Computed values

[r2SCAN+rVV10] monoclinic SrBiAlS₄ (space group P2₁/m): electrons per atom (filled shells, Bi 6s) = 2.0, band centre from the valence band top (filled shells, Bi 6s) = -9.72 eV, electrons per atom (filled shells, Bi 6p) = 2.1, electrons per atom (filled shells, Al 3p) = 1.7, electrons per atom (filled shells, S 3p) = 4.9, band centre from the valence band top (filled shells, S 3p) = -1.97 eV
[r2SCAN] orthorhombic RbPuOsO₆ (space group Imma): magnetisation = 0.26 T, spin polarisation at Fermi level = 14 %
[r2SCAN] monoclinic ZnInAl (space group Pm): wavelength (dip in reflectance) = 740 nm, reflectance (dip in reflectance) = 74 %
[r2SCAN + SOC] triclinic C₁₇H₁₄ClFN₂O (space group P1̄): valence spin splitting = 0.00 meV, valence spin splitting coefficient α = 0.00 eV Å, conduction spin splitting = 0.00 meV, conduction spin splitting coefficient α = 0.00 eV Å